DFT results

AuSi (Immm), on the lattice of CuSi
functional: DFT-HSE06
remark: without LO-TO splitting
highest zone-center phonon frequency: 590 cm-1